Calculated properties

| crystal | case | theory | remark | modulus of the in-plane polar displacement u_IP (cations relative to anions, slab centre) [Å] | absolute out-of-plane polar displacement of the cations with respect to the anions at mid-film [Å] |
|---|---|---|---|---|---|
| freestanding ZrO2 membrane with (001) faces and 4 cation layers, derived from the tetragonal P42/nmc polymorph | planes indexed using lattice constants 3.6, 3.6, 5.2 Å, after adsorption of 2 H2O on each face of the 26 Å² cell | r2SCAN+rVV10 | not checked against measurements; it may have no barrier to the lower form; only metastable | 0.046 | 0.000 |